First-principles data

| formula | symmetry | case | method | ionization energy [eV] |
|---|---|---|---|---|
| InSe | Pnnm | (010) surface, ending in Se over In, from the bulk band edges | HSE06 | 6.32 |